Computed values

Formula, Symmetry, Case, Theory, Remark, Surface formation energy [J/m^2]
cubic Y3Sc2Al3O12(100) surface, #230, -, r²SCAN, may be polar, 1.9
cubic NaCd3(110) surface, #225, -, r²SCAN+rVV10, -, 0.6
NiAs-type PdSb(10-10) surface, -, -, r²SCAN, -, 0.7
tetragonal Ta2Co(111) surface, #140, ISPIN = 1, r²SCAN, -, 3.0
δ-Ni3Sb(021) surface, -, ISPIN = 1, r²SCAN, -, 1.4
Sc3Ni2In3, P-62m, "(20-21) surface, no spin", r²SCAN, -, 1.3
YMoN2, P-1, (20-1) surface, r²SCAN, -, 1.3
orthorhombic Ca3Au2Bi(201) surface, #62, -, r²SCAN+rVV10, -, 0.8
Pd4Au3, Immm, (001) surface, r²SCAN, -, 1.5
inverse spinel NiFe2O4(211) surface, #74, -, r²SCAN+U, may be polar, 1.6
BaInSb, Pnma, (001) surface, r²SCAN+rVV10, -, 0.6
orthorhombic La2In3Bi3(010) surface, #47, -, r²SCAN+rVV10, -, 0.7
YScO3, Pnma, (121) surface, r²SCAN, -, 1.4
monoclinic Pd2InAs(230) surface, #14, -, r²SCAN, -, 1.0
orthorhombic KNd(CO3)2(100) surface, #31, -, r²SCAN+rVV10, -, 0.9
orthorhombic BaCuSn2(100) surface, #63, -, LDA, -, 0.8
rhombohedral Li3LuO3(11-23) surface, #148, -, r²SCAN, -, 0.8
orthorhombic Th3OsPt2(101) surface, #62, -, r²SCAN, -, 1.1
tetragonal Ta3B2(210) surface, #127, -, r²SCAN, -, 3.6
hexagonal Ni2Ga(10-10) surface, #194, ISPIN = 1, r²SCAN, -, 2.0
monoclinic Ti2V3C4(201) surface, #12, -, r²SCAN, -, 2.3
Ca3SnH2, Cmcm, (201) surface, r²SCAN, -, 0.8
rhombohedral Sc3Mo4(10-14) surface, #166, -, r²SCAN, -, 1.7
Ho2Sn2O7 pyrochlore(211) surface, -, -, r²SCAN, may be polar, 2.0